compound & symmetry & case & theory & remark & result \\
\hline
dissociative electron capture by gaseous HfCl$_3$I to give HfCl$_2$I⁻ and atomic chlorine & - & - & r2SCAN-D4//ωB97X-D3(BJ) & not checked against measurements & minimum energy thermochemically required for the reaction at 0 K 4.10 eV \\
CH3CNHC* → CH3CNC* + H* on Ru(0001) & - & - & harmonic transition-state theory on RPBE//rev-vdW-DF2 & - & base-10 logarithm of the forward reaction rate constant in s⁻¹ at 200 °C 3.0; base-10 logarithm of the forward reaction rate constant in s⁻¹ at 300 °C 4.8; base-10 logarithm of the forward reaction rate constant in s⁻¹ at 400 °C 6.1; log10 of the site-normalized backward rate constant in s⁻¹ at unit coverages, 300 °C 2.4 \\
MoCp(CO)2(NO) adsorbed on Mo(110) precovered with 9.1 NH per nm² & - & supercell area of 1.75 nm² & rev-vdW-DF2 & - & Bader net charge Q$_{ads}$ -2.86 e; change in surface work function after adsorption 0.08 eV; largest harmonic frequency of the adsorbed species 3156 1/cm \\
IGZO & P2/m & point defect Co$_\text{Ga}$, ordered cations, spin moment of 3 μB in the +1 charge state and 4 μB in the 0 charge state & HSE06 & the spin is unsure & (+/0) charge transition level above the VBM 0.44 eV; (+/0) charge transition level below the CBM 2.58 eV \\
a-HfO$_2$ with OH coverage of 6.7 nm⁻² & - & surface Hf atom (bonded to 6 O, and to S of the adsorbate; 3.3 Å below the adsorbate-free surface's top heavy atom) beside intact adsorbed PhSH, surface coverage 0.84 nm⁻² & PBEsol ΔSCF on r2SCAN+rVV10 geometries & its lab check passed, but had no case like this; one small patch, and a learned potential made the glass; less sure for a transition metal in a compound & Hf 4f7/2 BE shift from the substrate signal 0.22 eV \\
α-cristobalite SiO$_2$(101) slab bearing 4.9 fluorine atoms per square nanometer & - & recoil ejection of O from the surface, kick 25° from the outward normal at a random open azimuth to the O atom, which has 2 O-Si bonds to the surface and lies 1.42 Å below the highest atom, 1.63 nm² cell at 0 K & PBEsol on r2SCAN geometries & not checked against measurements & single-point removal energy of neutral O with no geometry optimization 9.66 eV \\
an extra La atom in amorphous Al2O3 & - & charge +3, mean over cells & HSE06 on r2SCAN geometries & not checked against measurements; a learned potential made the glass; a lower path may be missing & migration energy barrier to a distance of 10 Å, referenced to the lowest site 5.23 eV \\
an isolated pair of neutral Si and Sc atoms & - & lowest electronic state found, head-on collision, by centre-of-mass energy & scalar-relativistic CCSD(T) & not checked against measurements & classical turning point at 1000 eV 0.4351 Å; classical turning point at 3000 eV 0.2786 Å \\
gallium nitride & - & point defect Sb$_\text{N}$, most stable configuration of each charge state & HSE06 & not checked against measurements & formation energy relative to the unstrained crystal at -1.5% hydrostatic volume strain, defect charge 0 457 meV; formation energy relative to the unstrained crystal at +1.5% hydrostatic volume strain, defect charge 0 -445 meV; ΔE$_{form}$ (-2% biaxial strain, (001) plane, q = 0) 906 meV; ΔE$_{form}$ (+2% biaxial strain, (001) plane, q = 0) -877 meV; change in defect formation energy at -1% strain under uniaxial stress along [100] for charge state 0, most favorable orientation 150 meV; change in defect formation energy at +1% strain under uniaxial stress along [100] for charge state 0, most favorable orientation -153 meV \\
amorphous Ga2O3 & - & O atom (bonded to 3 Ga; 2.94 Å from the defect) at an O vacancy holding two H (charge +2; as one H on metal and a hydroxyl; the missing O was bonded to 3 Ga; nearest metals Ga at 1.8 Å, Ga at 1.9 Å, Ga at 2.2 Å, Ga at 2.8 Å and Ga at 2.9 Å) & r²SCAN & such values missed their lab check; a learned potential made the glass & C_Q(¹⁷O) 6.24 MHz; EFG tensor asymmetry 0.70 \\
the aqueous cleavage of the Ti-O bond of Ti(OH)3-OSi(OH)3 (a cluster model of a silicate of Ti) by HF2⁻ & - & 3 further explicit waters, etchant at 1 mol/L, a path on which the metal first binds the new group & ωB97M-V/SMD//B3LYP-D4 & this method missed its lab check; the metal has fewer neighbors than in many solids, so may react far more easily than its film; the metal may hold too few waters; ωB97M-V's barriers on metals are below measured ones; forms with a further bridge, which can be much lower, were left out & effective activation Gibbs energy at 25 °C (maximum rise above the lowest preceding minimum, reactants included) 55.5 kJ/mol; log10(k$_{Eyring}$/s⁻¹) per bond at 25 °C with 1 mol/L etchant 3.1 \\
isolated neutral C–Zn diatomic system & - & lowest state found, E(AB) − E(A) − E(B) & scalar-relativistic PBE0 & not checked against measurements & interaction energy ΔE$_{int}$ at 1.5 Å 0.987 eV; interaction energy ΔE$_{int}$ at 1.6 Å -0.133 eV; interaction energy ΔE$_{int}$ at 1.8 Å -1.114 eV \\